Q: What does r2SCAN+rVV10 give for the etch step *Mo + *F → MoF(g) (the Mo is an adatom, and takes F from the terrace) on Mo(110) with 0.9 F per nm² on its terrace (1.12 nm² cell)?
A: The r(Mo-F) at the TS, bond formed is 2.80 Å, the Mo–F separation at the saddle point (shortest of 3 bonds broken in the reaction) is 3.04 Å, the Mo–F separation at the saddle point (longest of 3 bonds broken in the reaction) is 5.39 Å and the ω_imag at the TS, lower bound on its absolute value is 138 cm-1.

Q: What does detailed balance with unit sticking on optB88-vdW//rev-vdW-DF2 give for AlCp adsorbed on Al-terminated Al3Ti(110) (remark: the same calculation in rev-vdW-DF2 missed its lab check on binding energies)?
A: The desorption rate constant at 200 °C, log10(k/s⁻¹) is -2.8, the desorption rate constant at 300 °C, log10(k/s⁻¹) is 0.4 and the desorption rate constant at 400 °C, log10(k/s⁻¹) is 2.7.

Q: What does r2SCAN+rVV10 give for Pca2₁ HfO2 with Al on 3.12% and Ta on 3.12% of the cation sites (unstressed, one Hf30AlTaO64 SQS, uniform polarization inversion, SA-type oxygen displacement across the cation planes, Pbcm structure on the path) (remark: not checked against measurements)?
A: The switching barrier E_b is 162.3 meV per formula unit, the reaction energy of polarization switching, E_final − E_initial, without dopant rearrangement is -1.8 meV per formula unit and the P_sp (half the switching charge along c) is 70.8 μC cm⁻².

Task: estimate the r2SCAN+rVV10 result for the reaction Ge2H6(g) → Ge2H5* + H* (dissociative adsorption) at neighbouring atoms of two dimers in one row (bare Ge and bare Ge) on clean silicon (001) surface with a 2×1 reconstruction (2.36 nm² surface cell).
Answer: transition-state interatomic distance of the Ge–Ge bond made in the reaction 2.93 Å, transition-state interatomic distance of the H–Ge bond made in the reaction 1.84 Å, R(Ge-H) in the transition-state geometry, bond broken 1.73 Å and ν_i(TS), lower bound 150 cm-1

Q: What does HSE06 ΔSCF on r2SCAN+rVV10 geometries give for a Si atom (in Cl2HSi; bonded to H and 2 Cl, and to N of the surface) of the adsorbed product of the step N-H* + SiHCl3 → N-SiHCl2* + HCl on NH2- and NH-covered beta-phase Si3N4(0001) (6.0 and 6.0 per nm², respectively) (coverage 0.67 × 10¹⁴ cm⁻²) (remark: not checked against measurements; the product may have lower forms)?
A: The Si 2p3/2 core-electron binding energy shift (ΔCEBE) from Si attached to H and 3 Cl in gaseous SiHCl3 is -2.88 eV.

Task: estimate the rev-vdW-DF2 on r2SCAN+rVV10 geometries result for one He atom in amorphous Si40O40N18C10H14 cell representing SiOCN with 11 at.% H (remark: not checked against measurements; the glass is a bond-switching model).
Answer: median E_a for permeation (highest transition state on the easiest route through the glass vs. the free gas, n = 5 cells) 0.26 eV and 5-cell median of the bottleneck energy on the easiest diffusion path through the glass, relative to the most stable site 0.32 eV

Q: What does rev-vdW-DF2 give for 4L-MoSe2 (AbA/CaC/AcA/CaC) (sites labeled bottom to top, uppercase for anions and lowercase for cations) (remark: not checked against measurements)?
A: The E_VBM − E_vac (top side) is -5.241 eV and the conduction-band minimum (CBM) measured from the upper-surface vacuum level is -4.309 eV.

Q: What does rev-vdW-DF2 with HSE06 band edges give for substitutional Sn (Sn_Te) in trigonal Te (P3_121) (Δμ_i = 0 for all elements, relative to the elemental phases) (remark: an unsure finite-size correction; not checked against measurements)?
A: The defect formation enthalpy with the Fermi energy at midgap is 0.21 eV and the ground-state defect charge for E_F − E_V = E_g/2 is -2 e.

Q: What does r2SCAN on r2SCAN+rVV10 geometries give for the reaction B-N + HF → B-F + H-N of one molecule with one B-N bond in amorphous BN with sp² bonding (single reaction site picked for a low TS: breaking bond 1.46 Å, first shell of attacked B 3 N, first shell of leaving N 3 B, angles to the bond at leaving atom 95° and 139°) (remark: barely checked against measurements; the glass is a bond-switching model; probably about 0.2 eV too low, to judge by coupled cluster on molecules; the highest of 2 saddles; next to no barrier is left with zero-point energy)?
A: The activation energy E_a from the lowest-energy pre-reaction state at the bond is 0.04 eV.

Q: What does optB88-vdW//rev-vdW-DF2 give for RuI on CsCl-type RuSi(110) terminated by both Ru and Si (remark: the same calculation in rev-vdW-DF2 missed its lab check)?
A: The ΔE_f (vs. Ru(s), HI(g), H2(g)) is -0.21 eV.

Q: What does r2SCAN+rVV10//rev-vdW-DF2 give for an overlayer of Br atoms on TiSi(210) (Si termination, b < c < a) (surface cell area 0.97 nm²) (remark: not checked against measurements)?
A: The ΔE_f per adsorbate at 1.0 nm^-2 vs. Br2(g), mean is -2.11 eV, the ΔE_f per adsorbate at 2.1 nm^-2 vs. Br2(g), mean is -2.11 eV, the ΔE_f per adsorbate at 4.1 nm^-2 vs. Br2(g), mean is -2.06 eV, the ΔE_f per adsorbate at 6.2 nm^-2 vs. Br2(g), mean is -1.97 eV, the ΔE_f per adsorbate at 7.2 nm^-2 vs. Br2(g), mean is -1.91 eV and the ΔE_f per adsorbate at 8.2 nm^-2 vs. Br2(g), mean is -1.76 eV.

Task: estimate the ωB97M-V/SMD//B3LYP-D4 result for GaCl2(H2O)-NH2 dissolved in water (before any attack on the bond shown by the dash, its lowest tautomer has a proton moved).
Answer: Wiberg bond index of the Ga–N bond to the leaving group 0.48, intrinsic atomic orbital partial charge on the central gallium atom 1.08 e, q_IAO(leaving N) -0.78 e, orbital energy of the HOMO -10.737 eV and E_LUMO (possibly a diffuse state) 0.388 eV

Task: estimate the ωB97M-V//ωB97X-D3(BJ) result for the gas-phase reaction Ni(C2H4)(CO)3⁻ (weakly bound complex) → Ni(C2H4)(CO)2⁻ + CO (remark: not checked against measurements; the double hybrid and the other functionals disagree).
Answer: D(0 K) 0.74 eV

Task: estimate the r2SCAN+rVV10 result for wurtzite GaN with B on 4.17% of the cation sites ((0001) film at +2% biaxial strain, one quasi-random Ga46B2N48 cell) (remark: this method missed its lab check).
Answer: high-frequency dielectric constant perpendicular to the c axis 5.56 and extraordinary component of the high-frequency dielectric tensor, E ∥ c 5.56

Q: What does harmonic transition-state theory on RPBE//rev-vdW-DF2 give for the conversion of adsorbed RuF5 and adsorbed boron into adsorbed RuF4 and adsorbed BF on Ru(0001) (remark: further bonds break past the saddle)?
A: The base-10 logarithm of the per-site forward rate constant in s⁻¹ at 200 °C and unit coverages is 5.5, the base-10 logarithm of the per-site forward rate constant in s⁻¹ at 300 °C and unit coverages is 6.7, the base-10 logarithm of the per-site forward rate constant in s⁻¹ at 400 °C and unit coverages is 7.6 and the log10 of the backward rate constant in site⁻¹ s⁻¹ at 300 °C and unit coverages is -9.6.

Q: What does r2SCAN+rVV10 give for initially bare wurtzite ZnO(10-10), after adsorbing 3.0 HCl per nm² (1.34 nm² cell) (remark: from a provisional projection)?
A: The ⟨ICOHP⟩ of H–O bonds, added H bound to 1 O is -9.26 eV and the ICOBI-derived mean bond order of H–O bonds formed by added H having 1 O in the first coordination shell is 0.77.

Q: What does ωB97X-D3(BJ) give for gaseous SF3⁺ (singlet, cation of: sulfur trifluoride)?
A: The vibrational wavenumber in the harmonic approximation (mode 1 out of 6, lowest first) is 389 cm-1, the vibrational wavenumber in the harmonic approximation (mode 2 out of 6, lowest first) is 390 cm-1, the vibrational wavenumber in the harmonic approximation (mode 3 out of 6, lowest first) is 539 cm-1, the vibrational wavenumber in the harmonic approximation (mode 4 out of 6, lowest first) is 1003 cm-1, the vibrational wavenumber in the harmonic approximation (mode 5 out of 6, lowest first) is 1007 cm-1 and the vibrational wavenumber in the harmonic approximation (mode 6 out of 6, lowest first) is 1008 cm-1.

Task: estimate the RPBE on r2SCAN geometries result for Cu diffusion via vacancies in VN (P-6m2) (at a V lattice site with a paired V vacancy, rich limits bounded by the pure elements or by spontaneously forming vacancies, no competing compounds included) (remark: the same calculation in r2SCAN missed its lab check; a structure wasn't relaxed in its final electronic state; diffusion in real samples may be far faster).
Answer: diffusion activation energy at the equilibrium vacancy concentration under V-rich conditions 5.97 eV and diffusion activation energy at the equilibrium vacancy concentration under N-rich conditions 4.03 eV

Task: estimate the r²SCAN result for an O atom (bonded to 3 In and 1 Ga; 2.87 Å from the defect) at interstitial H (charge -1; as a hydroxyl; nearest metals Ga at 2.5 Å, In at 2.5 Å, Ga at 2.5 Å, Ga at 2.8 Å and In at 2.9 Å) in indium gallium oxide (amorphous, 1 In per 5 Ga) (remark: such values missed their lab check; a learned potential made the glass; metals trap two of the electrons, and in HSE06 such forms are almost never as stable as charge +1).
Answer: ¹⁷O NMR quadrupolar coupling parameter C_Q 2.92 MHz and quadrupole asymmetry parameter η 0.68

Task: estimate the r2SCAN-D4//ωB97X-D3(BJ) result for dissociative electron ionisation of isolated C3H8 (products: C2H5, CH3⁺, 2 e⁻) (parent molecule: propane).
Answer: thermochemical threshold at 0 K 13.52 eV

Q: What does LAK give for SrPdSn3 (I4mm) (geometry optimized at the r²SCAN level)?
A: The ρ₀λ product along a (constant mean free path approximation) is 17.3 ×10⁻¹⁶ Ω m², the (ρ₀λ)_c, constant mean free path is 24.8 ×10⁻¹⁶ Ω m² and the ρλ (constant λ, from direction-averaged σ) is 19.2 ×10⁻¹⁶ Ω m².

Q: What does r2SCAN+rVV10 give for substitutional nitrogen on the sulfur sublattice of a suspended 2H-MoS2 monolayer at 2% compressive biaxial strain (remark: a lower bound, as the guest's own compounds aren't counted; not checked against measurements)?
A: The E_form of the neutral defect, Mo-rich, N reference: N2 gas is 0.38 eV and the E_form of the neutral defect, S-rich, N reference: N2 gas is 1.75 eV.

Q: What does PBEsol give for tetragonal (P42/nmc) ZrO2 with Al on 6.25% of the cation sites and compensating vacancies on 1.56% of the O sites (clamped to the polar phase's (111) plane at +3% biaxial strain, in its own lowest orientation, one quasi-random Zr30Al2O63 cell) (remark: not checked against measurements; the tetragonal cell is distorted, and is tetragonal only on average)?
A: The direction-averaged optical permittivity is 5.33.

Q: What does HSE06 on r2SCAN geometries give for a Zn atom (neighbours O at 1.91, 1.92 and 1.95 Å; nearest metal Zn at 2.69 Å; 2.02 Å from the defect) at an O vacancy (charge +1; the missing O was bonded to 1 In and 4 Zn; nearest metals Zn at 2.0 Å, Zn at 2.0 Å, Zn at 2.0 Å, In at 2.5 Å and Zn at 2.7 Å) in amorphous In-Zn oxide (In:Zn = 1:5) (remark: not checked against measurements; a learned potential made the glass; it may ionize in a larger cell; the isotropic part lacks core polarization; this form is never the stable one in HSE06)?
A: The isotropic ⁶⁷Zn hyperfine coupling constant is 120 MHz, the ⁶⁷Zn hyperfine principal value (smallest in magnitude) is 111 MHz, the ⁶⁷Zn hyperfine coupling A_yy (intermediate-magnitude principal value) is 113 MHz and the largest-magnitude principal value of the ⁶⁷Zn hyperfine tensor is 135 MHz.

Task: estimate the rev-vdW-DF2//r2SCAN+rVV10 result for the reaction [C4H12NSi]* + Mo(PhEt)2 → [C4H12NSi]Mo(PhEt)* + PhEt (Mo(PhEt)2 = bis(ethylbenzene)molybdenum) at a full inhibitor layer of bis(dimethylamino)dimethylsilane (bound by SiMe2(NMe2)2 + H* → SiC4H12N* + C2H7N; 1.8 per nm²) on amorphous Al2O3 with 7.2 OH per 100 Å² of surface (1.11 nm² supercell) (remark: not checked against measurements; from a constrained structure, not a true saddle; one patch of a glass that a learned potential made; the slab has a lower form).
Answer: saddle-point energy relative to the isolated reactants 1.35 eV

Task: estimate the optB88-vdW//rev-vdW-DF2 result for CH3OH on N-terminated ε-TaN(10-11) (remark: the same calculation in rev-vdW-DF2 missed its lab check on binding energies).
Answer: harmonic-oscillator adsorption free energy at 10 Pa, 200 °C -0.33 eV, harmonic-oscillator adsorption free energy at 10 Pa, 300 °C -0.09 eV and harmonic-oscillator adsorption free energy at 10 Pa, 400 °C 0.15 eV

Q: What does LAK on r2SCAN geometries give for a Ga atom (bonded to 5 O; 3.96 Å from the defect) at interstitial H (charge +1; as a hydroxyl; nearest metals Ga at 2.3 Å, Ga at 2.4 Å, Ga at 2.4 Å, Ga at 2.8 Å and Ga at 3.0 Å) in amorphous Ga2O3 (remark: such values missed their lab check; a learned potential made the glass; the sign means little, as η is near 1)?
A: The ⁷¹Ga quadrupole coupling C_Q (eQV_zz/h) is 9.5 MHz.

Task: estimate the ωB97M-V//ωB97X-D3(BJ) result for gas-phase Ru(C4H6)⁺ production via e⁻ + Ru(C6H6)(C4H6) → Ru(C4H6)⁺ + C6H6 + 2e⁻ (ligand: butadiene) (remark: not checked against measurements).
Answer: thermochemical threshold at 0 K 9.26 eV

Q: What does r2SCAN-D4//ωB97X-D3(BJ) give for the reactant-complex minimum on the gas-phase potential energy surface for the oxidative addition RhCl(PF3)2 + CH4 → RhH(CH3)Cl(PF3)2 (singlet spin state) (remark: not checked against measurements)?
A: The enthalpy change from the free reactants at 298 K is -43.1 kJ mol⁻¹.

Task: estimate the HSE06 result for Al-site Hg (Hg_Al) in wurtzite AlN (net magnetization 1 μB (q = 0), 0 μB (q = -1)) (remark: such barriers missed their lab check, and real ones can be far lower).
Answer: Marcus barrier for valence-band hole capture by the -1 charge state 0.18 eV

Q: What does B2GP-PLYP-D3(BJ)//ωB97X-D3(BJ) give for gaseous C2F3Br (name: bromotrifluoroethylene) (remark: not checked against measurements)?
A: The adiabatic EA is 0.64 eV and the E(neutral) − E(anion) at the anion's equilibrium geometry is 2.92 eV.

Q: What does LAK on r2SCAN geometries give for a Zn atom (bonded to 4 O; 3.80 Å from the defect) at an O vacancy holding one H (charge +1; as H on metal; the missing O was bonded to 2 In and 1 Zn; nearest metals Zn at 1.8 Å, In at 2.1 Å, In at 2.1 Å, Ga at 3.3 Å and Zn at 3.5 Å) in a-InGaZnO4 obtained at a quenching rate of 3 K ps⁻¹ (remark: such values missed their lab check; a learned potential made the glass)?
A: The electric quadrupole interaction constant C_Q(⁶⁷Zn) is -21.2 MHz.